Calculated properties

r²SCAN, from the optical spectrum run on orthorhombic Rh5Ca2B4 in Fmmm finished: plasma energy of the free electrons = 3.49 eV
PBEsol, from the optical spectrum run on LiRhAl2 in Fm-3m, wavelength: 633, thickness: 10 finished: plasma energy of the free electrons = 7.18 eV
r²SCAN, from the optical spectrum run on AlB2-type TiB2 finished: plasma energy of the free electrons = 3.73 eV
r²SCAN+rVV10, from the optical spectrum run on rhombohedral ZnCa2SiI in R3m finished: plasma energy of the free electrons = 2.20 eV
r²SCAN+rVV10, from the optical spectrum run on tetragonal Al2ZnTe in P4/mmm finished: plasma energy of the free electrons = 8.31 eV
r²SCAN+rVV10, from the optical spectrum run on tetragonal IrNiCa2N2 in P42/mnm finished: plasma energy of the free electrons = 4.36 eV
r²SCAN, from the optical spectrum run on orthorhombic CdMgLi in Cmcm finished: plasma energy of the free electrons = 6.66 eV
r²SCAN, from the optical spectrum run on cubic Sn4BaCs in F-43m finished: plasma energy of the free electrons = 5.82 eV
r²SCAN, from the optical spectrum run on Ca3Cu2O4Cl2 in I4/mmm finished: plasma energy of the free electrons = 3.16 eV
PBEsol, from the optical spectrum run on hexagonal CuYSi in P63/mmc, wavelength: 633, thickness: 10 finished: plasma energy of the free electrons = 3.18 eV
PBEsol, from the optical spectrum run on tetragonal NiTiMg2H4 in P4/mmm, wavelength: 1064, thickness: 10 finished: plasma energy of the free electrons = 3.46 eV
r²SCAN, from the optical spectrum run on tetragonal InY2Ge2 in P4/mbm finished: plasma energy of the free electrons = 3.62 eV
r²SCAN, from the optical spectrum run on Mg2Ir3Si in P63/mmc finished: plasma energy of the free electrons = 3.92 eV
r²SCAN, from the optical spectrum run on rhombohedral Cu5Li9Si5 in R3m finished: plasma energy of the free electrons = 5.42 eV
r²SCAN, from the optical spectrum run on cubic AlGaCu in F-43m, wavelength: 350, thickness: 10 finished: plasma energy of the free electrons = 8.41 eV
r²SCAN, from the optical spectrum run on LiTiPt2 in Fm-3m finished: plasma energy of the free electrons = 6.53 eV
r²SCAN, from the optical spectrum run on hexagonal Mg3B5C in P-62m finished: plasma energy of the free electrons = 5.68 eV
r²SCAN, from the optical spectrum run on hexagonal SnPd3Po in P-6m2 finished: plasma energy of the free electrons = 5.33 eV
r²SCAN, from the optical spectrum run on orthorhombic CaGe in Cmcm finished: plasma energy of the free electrons = 2.95 eV
r²SCAN, from the optical spectrum run on cubic Al16Cu9 in Fm-3m finished: plasma energy of the free electrons = 6.63 eV
r²SCAN+rVV10, from the optical spectrum run on Hg4H2ClF2 in P-1 finished: plasma energy of the free electrons = 5.02 eV
r²SCAN+rVV10, from the optical spectrum run on trigonal Bi2MgLi2 in P-3m1 finished: plasma energy of the free electrons = 5.37 eV
PBEsol, from the optical spectrum run on BaCdSbP in P4/nmm, wavelength: 633, thickness: 10 finished: plasma energy of the free electrons = 4.18 eV
r²SCAN, from the optical spectrum run on ScRh6P4 in P-6 finished: plasma energy of the free electrons = 2.05 eV